According to HSE06, F in an interstitial position in B-O₅Ta₂ (remark: a lower state may be missing; the guest may have taken a host atom's site; the host's gap is unsure; this method missed its lab check) has an ε(+/-) − E_v of 2.15 eV and an E_c − ε(+/-) of 2.61 eV.